Simulation summary

With LDA, we obtain for SrAgAuSiTe3Se (P1, #1) (remark: doubtful: it includes the strain energy of another functional's geometry) a heat of formation of -0.4 eV/atom.

Calculations on a neutral Al interstitial in Mg3Al2Se6 (R3) (33-atom cell) with WC (remark: doubtful: the moment doesn't fit the electron count, so bands are partly filled on this k-mesh) yield a total spin moment ms of the cell of 0.553 μ_B and a maximum atom-resolved spin moment of 0.067 μ_B.

Calculations on a (0001) film of Au3Sb2 (about 8 Å thick) with r2SCAN (remark: doubtful) yield an electron work function of 4.4 eV.

With AM05, we obtain for neutral V_Al (4-fold site) in Ga5Al2N5P2 (P1, #1) (28-atom host supercell) (remark: doubtful) a total spin moment ms of the cell of 0.006 μ_B and a maximum atom-resolved spin moment of 0.002 μ_B.